Simulation summary

According to LAK on r²SCAN geometries, an O atom (neighbours Ga at 1.84 Å (which has 3 O), Ga at 1.85 Å (4 O), Zn at 1.98 Å (4 O); 3.17 Å from the defect) at an O vacancy (charge +1; the missing O was bonded to 2 Ga and 1 Zn; nearest metals Zn at 1.8 Å, Ga at 1.8 Å, Ga at 2.3 Å, Zn at 3.5 Å and In at 3.6 Å) in amorphous In-Ga-Zn-O (In:Ga:Zn = 1:4:1) (remark: a learned potential made the glass; this form is never the stable one in HSE06) has an atomic s spin population ρ_s in the PAW sphere of 0.005 electrons and an on-site p spin magnetisation within the PAW radius of 0.079 electrons.
According to r2SCAN meta-GGA, an O atom (neighbours Ga at 1.83 Å (which has 4 O), Ga at 1.89 Å (3 O), Ga at 1.94 Å (5 O); 2.97 Å from the defect) at an O vacancy (charge +1; the missing O was bonded to 3 Ga; nearest metals Ga at 1.8 Å, Ga at 1.9 Å, Ga at 2.5 Å, Zn at 3.1 Å and Ga at 3.4 Å) in amorphous ternary oxide containing gallium and zinc in a mole ratio of 5 to 1 (remark: a learned potential made the glass; this form is never the stable one in HSE06) has an atomic s spin population ρ_s in the PAW sphere of 0.007 electrons and an on-site p spin magnetisation within the PAW radius of 0.048 electrons.
At the HSE06 on r²SCAN geometries level, an O atom (neighbours Ga at 1.86 Å (which has 4 O), Ga at 1.91 Å (4 O), In at 2.30 Å (5 O); 3.17 Å from the defect) at an O vacancy (charge +1; the missing O was bonded to 1 In and 2 Zn; nearest metals Zn at 2.1 Å, Zn at 2.2 Å, In at 2.2 Å, Zn at 3.5 Å and In at 5.0 Å) in low-density amorphous InGaZnO4 (5.24 g/cm³) (remark: a learned potential made the glass; this form is never the stable one in HSE06) shows an atomic s spin population ρ_s in the PAW sphere of 0.006 electrons and an on-site p spin magnetisation within the PAW radius of 0.032 electrons.
According to r2SCAN meta-GGA, an In atom (neighbours O at 2.07, 2.09, 2.14, 2.14 and 2.23 Å; nearest metal Ga at 3.11 Å; 4.77 Å from the defect) at an O vacancy (charge +1; the missing O was bonded to 1 In, 1 Ga and 2 Zn; nearest metals Ga at 1.9 Å, Zn at 2.2 Å, Zn at 2.2 Å, In at 2.4 Å and In at 3.5 Å) in amorphous In-Ga-Zn oxide (In:Ga:Zn = 3:2:1) (remark: a learned potential made the glass; it may ionize in a larger cell; this form is never the stable one in HSE06) has an atomic s spin population ρ_s in the PAW sphere of 0.003 electrons, an on-site p spin magnetisation within the PAW radius of 0.003 electrons and a net spin of d character in the atom's projector augmented-wave sphere of 0.002 electrons.
At the HSE06 on r²SCAN geometries level, a Zn atom (neighbours O at 1.92, 1.94, 2.03 and 2.14 Å; H at 1.83 Å; nearest metal Zn at 2.79 Å; 1.83 Å from the defect) at interstitial H (charge 0; as H on metal; nearest metals Zn at 1.7 Å, Zn at 1.8 Å, Zn at 1.9 Å, Zn at 2.8 Å and Zn at 3.5 Å) in amorphous Ga-Zn oxide (Ga:Zn = 1:2) (remark: a learned potential made the glass; the structure isn't a minimum in HSE06; this form is never the stable one in HSE06) shows an atomic s spin population ρ_s in the PAW sphere of -0.003 electrons, an on-site p spin magnetisation within the PAW radius of 0.002 electrons and a net spin of d character in the atom's projector augmented-wave sphere of 0.030 electrons.
At the HSE06 on r²SCAN geometries level, an O atom (neighbours Zn at 1.87 Å (which has 3 O), Zn at 1.97 Å (4 O), In at 2.05 Å (6 O); 4.19 Å from the defect) at an O vacancy holding one H (charge 0; as H on metal; the missing O was bonded to 1 Ga and 2 Zn; nearest metals Ga at 1.8 Å, Zn at 2.1 Å, Zn at 2.7 Å, Zn at 2.8 Å and Zn at 3.7 Å) in amorphous In-Ga-Zn-O (In:Ga:Zn = 1:1:2) (remark: a learned potential made the glass; it may ionize in a larger cell; this form is never the stable one in HSE06) shows an atomic s spin population ρ_s in the PAW sphere of 0.007 electrons and an on-site p spin magnetisation within the PAW radius of 0.054 electrons.
According to HSE06 on r²SCAN geometries, a Ga atom (neighbours O at 1.82, 1.84 and 1.89 Å; nearest metal Ga at 2.88 Å; 1.65 Å from the defect) with the most spin in its sphere at an O vacancy (charge +1; the missing O was bonded to 1 In and 3 Ga; nearest metals Ga at 1.6 Å, Ga at 1.8 Å, Ga at 2.3 Å, In at 2.4 Å and Ga at 3.2 Å) in amorphous In-Ga-Zn-O (In:Ga:Zn = 1:3:2) (remark: a learned potential made the glass; this form is never the stable one in HSE06) has an atomic s spin population ρ_s in the PAW sphere of 0.037 electrons, an on-site p spin magnetisation within the PAW radius of 0.067 electrons and a net spin of d character in the atom's projector augmented-wave sphere of 0.021 electrons.
According to r2SCAN meta-GGA, a Ga atom (neighbours O at 1.81, 1.81 and 1.83 Å; nearest metal Ga at 3.12 Å; 1.88 Å from the defect) at an O vacancy holding one H (charge 0; as H on metal; the missing O was bonded to 1 In and 2 Ga; nearest metals Ga at 1.8 Å, Ga at 1.9 Å, In at 2.2 Å, Ga at 3.5 Å and Ga at 3.8 Å) in amorphous In-Ga-Zn-O (In:Ga:Zn = 2:3:1) (remark: a learned potential made the glass; this form is never the stable one in HSE06) has an atomic s spin population ρ_s in the PAW sphere of 0.020 electrons, an on-site p spin magnetisation within the PAW radius of 0.044 electrons and a net spin of d character in the atom's projector augmented-wave sphere of 0.012 electrons.
At the LAK on r²SCAN geometries level, a Zn atom (neighbours O at 1.87, 1.96 and 1.98 Å; nearest metal Zn at 2.86 Å; 1.7 Å from the defect) with the most spin in its sphere at an O vacancy (charge +1; the missing O was bonded to 1 Ga and 3 Zn; nearest metals Zn at 1.7 Å, Zn at 1.9 Å, Zn at 2.2 Å, Zn at 2.9 Å and Ga at 2.9 Å) in amorphous In-Ga-Zn-O (In:Ga:Zn = 1:3:6) (remark: a learned potential made the glass; this form is never the stable one in HSE06) shows an atomic s spin population ρ_s in the PAW sphere of 0.037 electrons, an on-site p spin magnetisation within the PAW radius of 0.043 electrons and a net spin of d character in the atom's projector augmented-wave sphere of 0.008 electrons.
According to LAK on r²SCAN geometries, an In atom (neighbours O at 2.09, 2.10, 2.13, 2.21 and 2.21 Å; nearest metal In at 3.24 Å; 2.32 Å from the defect) at an O vacancy (charge +1; the missing O was bonded to 3 In and 1 Ga; nearest metals Ga at 1.8 Å, In at 2.3 Å, In at 2.4 Å, In at 3.2 Å and In at 3.7 Å) in amorphous ternary oxide containing indium and gallium in a mole ratio of 3 to 1 (remark: a learned potential made the glass; it may ionize in a larger cell; this form is never the stable one in HSE06) has an atomic s spin population ρ_s in the PAW sphere of 0.004 electrons, an on-site p spin magnetisation within the PAW radius of 0.004 electrons and a net spin of d character in the atom's projector augmented-wave sphere of 0.004 electrons.
At the r2SCAN meta-GGA level, a Zn atom (neighbours O at 1.88, 1.91 and 1.96 Å; nearest metal Zn at 2.99 Å; 2.03 Å from the defect) at an O vacancy (charge +1; the missing O was bonded to 1 Ga and 2 Zn; nearest metals Ga at 1.7 Å, Zn at 1.9 Å, Zn at 2.0 Å, Ga at 3.1 Å and Zn at 3.2 Å) in amorphous ternary oxide containing gallium and zinc in a mole ratio of 1 to 5 (remark: a learned potential made the glass; this form is never the stable one in HSE06) shows an atomic s spin population ρ_s in the PAW sphere of 0.002 electrons, an on-site p spin magnetisation within the PAW radius of 0.014 electrons and a net spin of d character in the atom's projector augmented-wave sphere of 0.015 electrons.
According to r2SCAN meta-GGA, a Ga atom (neighbours O at 1.83, 1.84 and 1.89 Å; nearest metal Ga at 3.02 Å; 1.77 Å from the defect) with the most spin in its sphere at an O vacancy (charge +1; the missing O was bonded to 3 Ga; nearest metals Ga at 1.8 Å, Ga at 2.5 Å, Ga at 2.7 Å, In at 3.0 Å and Ga at 3.3 Å) in amorphous ternary oxide containing indium and gallium in a mole ratio of 1 to 1 (remark: a learned potential made the glass; it may ionize in a larger cell; this form is never the stable one in HSE06) has an atomic s spin population ρ_s in the PAW sphere of 0.111 electrons, an on-site p spin magnetisation within the PAW radius of 0.098 electrons and a net spin of d character in the atom's projector augmented-wave sphere of 0.005 electrons.